DFT results

compound; space group; case; functional; result
ordered Sn0.125Si0.875; Amm2; -; r2SCAN; "lowest optical phonon at the zone centre (negative if imaginary) 69.64 cm⁻¹; mean lattice thermal conductivity at 300 K 49.71 W/(m K); mean lattice thermal conductivity at 300 K with a single isotope of each element 55.07 W/(m K)"
Cd3HgTe4; R3m; +0.75% uniaxial strain along [1-100]; r2SCAN; lowest optical phonon at the zone centre (negative if imaginary) 19.56 cm⁻¹
Ti3SnO8; P-43m; -; HSE06; lowest optical phonon at the zone centre (negative if imaginary) -215.7 cm⁻¹
HfZrCoNi; Amm2; -; HSE06; lowest optical phonon at the zone centre (negative if imaginary) 100.2 cm⁻¹
Na5Al2; R-3m; -; HSE06; lowest optical phonon at the zone centre (negative if imaginary) 44.48 cm⁻¹
HfPbSi2O8; I-4m2; -; PET-OMat-S (machine-learned potential); "lowest optical phonon at the zone centre (negative if imaginary) 125.5 cm⁻¹; mean lattice thermal conductivity at 300 K 9.224 W/(m K); lattice thermal conductivity across the c axis at 300 K 8.424 W/(m K); lattice thermal conductivity along the c axis at 300 K 10.82 W/(m K); mean lattice thermal conductivity at 300 K with a single isotope of each element 9.257 W/(m K)"
Ta6C5; C2/m; (001)-plane biaxial strain: +2%, cell clamped out of plane; r2SCAN; lowest optical phonon at the zone centre (negative if imaginary) 102.0 cm⁻¹
AgAuAl2O4; P-6m2; -; PET-MAD-S 1.6 (machine-learned potential); "lowest optical phonon at the zone centre (negative if imaginary) 57.31 cm⁻¹; mean lattice thermal conductivity at 300 K 36.96 W/(m K); lattice thermal conductivity across the c axis at 300 K 42.62 W/(m K); lattice thermal conductivity along the c axis at 300 K 25.64 W/(m K); mean lattice thermal conductivity at 300 K with a single isotope of each element 37.23 W/(m K)"
ordered Zn0.4Cd0.6Te; I-4m2; -; r2SCAN+D3(BJ); "lowest optical phonon at the zone centre (negative if imaginary) 30.04 cm⁻¹; mean electronic relative permittivity 7.668; long-wavelength refractive index (mean over directions) 2.769"
ordered In0.2Al0.8P; R3m; -; r2SCAN; "lowest optical phonon at the zone centre (negative if imaginary) 55.09 cm⁻¹; mean lattice thermal conductivity at 300 K 39.25 W/(m K); lattice thermal conductivity across the c axis at 300 K 51.23 W/(m K); mean lattice thermal conductivity at 300 K with a single isotope of each element 39.31 W/(m K)"
tantalum(V) oxide (Ta2O5); Cmmm; [100], [010] shear strain component = +2.4%; r2SCAN; lowest optical phonon at the zone centre (negative if imaginary) -31.25 cm⁻¹
FeCu4S4; I-42m; pressurized to 1.5 GPa; PBEsol; lowest optical phonon at the zone centre (negative if imaginary) 81.72 cm⁻¹